Crystal	Space group	Case	Theory	Remark	Result
hafnium carbide	Fm-3m, No. 225	Ru diffusion via vacancies, C-site species + V_C pair, chemical-potential range cut off by elemental precipitation or spontaneous vacancies, stability against other compounds not imposed	optB86b-vdW on r2SCAN geometries	the same calculation in r2SCAN missed its lab check; diffusion in real samples may be far faster	activation energy of diffusion with equilibrium vacancies (Hf-rich) 2.17 eV; activation energy of diffusion with equilibrium vacancies (C-rich) 3.58 eV
bare Ta(110) slab	-	N atom (in C6H18N3Si; bonded to 2 C and Si) of reacted SiH(NMe2)3 (split into C6H18N3Si (on Ta) and H (on Ta)), adsorbed at an areal density of 0.81/nm²	r2SCAN ΔSCF on r2SCAN+rVV10 geometries	not checked against measurements; other products may be lower	core-level N 1s binding-energy shift (relative to N bonded to 2 C and Si in gaseous SiH(NMe2)3, after adding the adsorbate-free surface's work function) -0.35 eV; initial-state part of the N 1s shift (relative to N bonded to 2 C and Si in gaseous SiH(NMe2)3, after adding the adsorbate-free surface's work function) 1.54 eV; final-state (screening) part of the N 1s shift (relative to N bonded to 2 C and Si in gaseous SiH(NMe2)3, after adding the adsorbate-free surface's work function) -1.89 eV
a single Co adatom on monolayer WS2 under 3% of biaxial tension	-	-	rev-vdW-DF2	the same calculation in r2SCAN+rVV10 missed its lab check on metal adatoms	adsorption energy from the free atom (negative if bound) -2.603 eV
ordered Hf0.5Zr0.5O2	Pc, No. 7	vacancy–Sr complex (VO–SrHf), alloy with ordered site occupancies, energetically preferred defect structure taken separately for each charge	DD-r2SCAN	not checked against measurements	lowest principal value of the elastic dipole (positive if it expands the crystal) (charge -2, Fermi level at the valence band top) 10.6 eV; middle principal value of the elastic dipole (positive if it expands the crystal) (charge -2, Fermi level at the valence band top) 17.1 eV; highest principal value of the elastic dipole (positive if it expands the crystal) (charge -2, Fermi level at the valence band top) 21.1 eV
hydrogen in-diffusion at the Si/Ti-terminated C54-TiSi2(131) surface	-	axes a < b < c, the most weakly bound atom of an adsorbed layer of 9.5 H atoms/nm² (7 per cell), with the others left on the surface, from its most stable site on the surface to that up to 2.15 Å deep, no tunneling	rev-vdW-DF2 + harmonic transition-state theory	not checked against measurements	log10 of the rate constant in s⁻¹ (200 °C) 3.6; log10 of the rate constant in s⁻¹ (300 °C) 5.2; log10 of the rate constant in s⁻¹ (400 °C) 6.4
Σ5 (310)[001] symmetric tilt coincidence-site-lattice boundary in CsCl-type RuAl with Sn occupying the Ru site	-	solute on the Ru site 0.6 Å away from the interface plane, boundary area of 0.84 nm² per solute atom	r2SCAN	not checked against measurements	segregation energy from a substitutional site in bulk RuAl (negative if bound) 0.31 eV
titanium	P6_3/mmc, No. 194	suspended (10-11)-oriented film, 0.67 nm in thickness,, 6 atomic layers thick, outermost Ti layer on each side 0.37 Å from the subsurface layer before relaxation	RPBE on rescaled r2SCAN geometries	functionals differ widely on its moments	largest atomic magnetic moment 0.85 μB; lowest atomic magnetic moment (negative if opposed to the largest) -0.85 μB; net sum of the atomic magnetic moments (per 6-atom cell) 0.00 μB
diamond cubic silicon	Fd-3m, No. 227	Ni–Ga complex (Ni_{i}–Ga_{Si}), charge 0, spin 1/2, about Cs symmetry, nucleus: Si with 1 Ni at 2.33 Å, 3 Si at 2.34 to 2.37 Å and 1 Ga at 2.55 Å, 2.33 Å from the atom with the most spin, mean of 2 alike	HSE06	the isotropic part lacks core polarization	isotropic ²⁹Si hyperfine coupling a -2.86 MHz; axial ²⁹Si hyperfine coupling b (A∥ = a + 2b) -10.0 MHz